Computed values

Compound, System, Theory, Remark, Result
dimerized Si0.5Ge0.5(100) (2×1) with one H adsorbed on every dimer atom, "recoil ejection of H from the surface, kick 50° from the outward normal at a random open azimuth to the H atom, which has 1 H-Ge bond to the surface and is outermost, 1.22 nm² cell at 0 K, one trajectory after a recoil of 4.046 eV", r²SCAN molecular dynamics, -, surface-normal KE of H (t = 3.5 fs) 0.69 eV; surface-normal KE of H (t = 10.19 fs) 0.13 eV; surface-normal KE of H (t = 22.13 fs) 0.07 eV; surface-normal KE of H (t = 38.02 fs) 0.04 eV; surface-normal KE of H (t = 56.94 fs) 0.03 eV
cubic In2O3, "Mg dopant on an In site adjacent to a N dopant on an O site, in its lowest form at each charge", DFT (r2SCAN), the supercell may bias an open shell's anisotropy; not checked against measurements, "biaxial strain coefficient of the defect formation energy ((001) plane, tensile positive), lowest value over all orientations, charge state +1, Fermi energy at the valence-band edge -32 meV/%; maximum dE_f/dε over defect orientations for biaxial tensile strain in the (001) plane, q = +1, E_F at the VBM 62 meV/%; dE_f/dε for uniaxial stress ∥ [110] (ε > 0 in tension, q = +1, E_F = E_VBM, min. over orientations) -16 meV/%; formation energy change per unit tensile strain under [110] uniaxial stress, highest value over orientations, q = +1, E_F at the valence band maximum 58 meV/%"